DFT results

At the PBEsol on HSE06 geometries level, the N_O–Zn_Al complex in corundum (alumina) (charge 0, spin 1, about C1 symmetry) (remark: such values missed their lab check; not corrected for spin contamination) shows a DSS of 30372 MHz and a magnitude of the transverse zero-field splitting from dipolar spin-spin coupling alone of 545 MHz.

At the hybrid DFT (HSE06) level, the Be_C defect in C (carbon) (Fd3̄m, no. 227) (charge 0, spin 1, about Cs symmetry) (remark: such values missed their lab check; not corrected for spin contamination; D's sign means little) shows a DSS of 2327 MHz and a magnitude of the transverse zero-field splitting from dipolar spin-spin coupling alone of 720 MHz.